| Formula | Case | Theory | Remark | Result |
|---|---|---|---|---|
| wurtzite GaN with Ca on 16.7% of the cation sites and Si on 16.7% of the cation sites | (0001) film at +2% biaxial strain, one quasi-random Ga32Ca8Si8N48 cell, single domain | PBEsol | the same calculation in r2SCAN+rVV10 missed its lab check | substrate-clamped piezoelectric constant d33,f in the out-of-plane direction 4.57 pm/V |
| non-crystalline InGaZnO4 formed by cooling at 270 kelvin per picosecond | O atom (bonded to 1 In, 2 Ga and 1 Zn; 2.68 Å from the defect) at an O vacancy holding two H (charge +2; as one H on metal and a hydroxyl; the missing O was bonded to 2 In and 2 Zn; nearest metals Zn at 1.7 Å, Zn at 1.9 Å, In at 2.9 Å, In at 3.4 Å and Ga at 3.5 Å) | HSE06 on r2SCAN geometries | such values missed their lab check; a learned potential made the glass; includes a lasting rearrangement of the glass | ¹⁷O QCC (C_Q) 2.97 MHz |
| Mo_i in amorphous Zr2Al2O7 | +6 charge state, Fermi level at the middle of the gap, averaged over supercells using the most stable site in each | HSE06 on r2SCAN geometries | not checked against measurements; a learned potential made the glass | E_sol vs. isolated Mo atom -2.24 eV |
| gas-phase dissociation ZnCl2(OMe2)⁻ (in loosely held pieces) → ZnCl2⁻ + Me2O | - | ωB97M-V//ωB97X-D3(BJ) | not checked against measurements | E_diss at 0 K 0.26 eV |